{"formula": "Ag2 Cd1 Ge1 Se3 Te1", "sg": "Cm", "xc": "HSE06", "shortest distance between two atoms [Å]": 2.379}
{"formula": "As5 Ga6 In1 P2", "sg": "Imm2", "xc": "HSE06", "computed widest gap near the Fermi level [eV]": 1.377, "computed gap between filled and empty levels [eV]": 1.377}
{"formula": "Al4 Ni1 Rh5(110)", "sg": "P4/mmm", "case": "6.3 Å film", "xc": "r²SCAN", "surface energy [J/m2]": 2.12}
{"formula": "Ba6 Ir1 O2", "sg": "C2/m", "case": "Ca replacing Ba (next to 3 O), 1 in 18", "xc": "HSE06", "density of states within about 0.4 eV of the Fermi level [states/eV per atom]": 0.545}